Simulation summary

With HSE06, we obtain for H-adatom-decorated Sn_W in isolated 1L 2H-WS₂ (remark: the same atoms are lower as another defect; such sites, shapes and spins missed their lab check) a d_min(Sn–S) in charge state 0 of 2.42 Å, a Bader charge of the Sn atom in charge state 0 of 1.54 e, a d_min(H–S) in charge state 0 of 1.35 Å, a perpendicular height of the H atom above the sheet's outermost atomic plane for q = 0 of 1.12 Å, a Bader charge of the H atom in charge state 0 of 0.03 e and a net magnetic moment from spin at q = -1 of 0.0 μ_B.

With HSE06, we obtain for Sn on Zn's site in Zn4SeS3 (space group P-43m) (an ordered alloy) a nearest-neighbour distance dNN of Sn (neighbour: S), charge +2 of 2.43 Å, a displacement of Sn from the lattice site in charge state +2 of 0.05 Å, a nearest-neighbour distance dNN of Sn (neighbour: S), charge +1 of 2.56 Å, a displacement of Sn from the lattice site in charge state +1 of 0.12 Å, a nearest-neighbour distance dNN of Sn (neighbour: S), charge 0 of 2.66 Å and a displacement of Sn from the lattice site in charge state 0 of 0.53 Å.